Simulation summary

We ran DFT-HSE06 on the (010) facet of monoclinic RbKSe5 in Cm (12.6-Å-thick slab) and found that its mean distance to the nearest neighbour is 2.641 Å, its distance between the film's outermost nuclei is 12.61 Å and its shortest distance between two atoms is 2.327 Å.
We ran DFT-r2SCAN on the (100) facet of tetragonal FeCoNi3 in I4mm (7.4-Å-thick slab) and found that its mean distance to the nearest neighbour is 2.371 Å, its distance between the film's outermost nuclei is 6.016 Å and its shortest distance between two atoms is 2.311 Å.
When the (010) facet of orthorhombic Cu2AsSe2S in Cmc21 (3.7-Å-thick slab) is calculated with DFT-r2SCAN, the mean distance to the nearest neighbour is 2.249 Å, the distance between the film's outermost nuclei is 1.495 Å and the shortest distance between two atoms is 2.193 Å.
When the (110) surface of HfCu2In in Fm-3m (8.9 Å film) is calculated with DFT-r2SCAN, the mean distance to the nearest neighbour is 2.705 Å, the distance between the film's outermost nuclei is 7.120 Å and the shortest distance between two atoms is 2.663 Å.
When the (11-20) surface of Ba2SrCa in R3m (4.2 Å film) is calculated with DFT-r2SCAN, the mean distance to the nearest neighbour is 4.223 Å, the distance between the film's outermost nuclei is 2.712 Å and the shortest distance between two atoms is 4.073 Å.
We ran DFT-r2SCAN on the (10-10) facet of hexagonal CoPt5 in P-62m (4.1-Å-thick slab) and found that its mean distance to the nearest neighbour is 2.583 Å, its distance between the film's outermost nuclei is 2.572 Å and its shortest distance between two atoms is 2.551 Å.
We ran DFT-PBEsol on a (101) surface slab of Sr2Ag (around 10 angstroms thick, outermost strontium swapped out for barium) and found that its mean distance to the nearest neighbour is 3.155 Å, its height between the outermost atoms is 9.061 Å and its distance from a replaced site to the nearest atom of the rest of the film is 3.393 Å.
When the (0001) facet of hexagonal Mg2RuIn in P63/mmc (12.5-Å-thick slab) is calculated with DFT-r2SCAN, the mean distance to the nearest neighbour is 2.716 Å, the distance between the film's outermost nuclei is 11.13 Å and the shortest distance between two atoms is 2.668 Å.
When the (100) facet of tetragonal In3Ga2P5 in I-4m2 (6.0-Å-thick slab) is calculated with DFT-HSE06, the mean distance to the nearest neighbour is 2.446 Å, the distance between the film's outermost nuclei is 4.600 Å and the shortest distance between two atoms is 2.363 Å.
We ran DFT-r2SCAN on the (101) facet of tetragonal PtSn4 in P4/nbm (8.5-Å-thick slab) and found that its mean distance to the nearest neighbour is 2.719 Å, its distance between the film's outermost nuclei is 7.050 Å and its shortest distance between two atoms is 2.662 Å.
When the (100) facet of tetragonal CeTiGe in P4/nmm (4.0-Å-thick slab) is calculated with DFT-PBEsol, the mean distance to the nearest neighbour is 2.722 Å, the distance between the film's outermost nuclei is 2.276 Å and the shortest distance between two atoms is 2.638 Å.
When the (10-10) facet of hexagonal Ca2LaGa6 in P6/mmm (6.4-Å-thick slab) is calculated with DFT-PBEsol, the mean distance to the nearest neighbour is 2.724 Å, the distance between the film's outermost nuclei is 4.354 Å and the shortest distance between two atoms is 2.475 Å.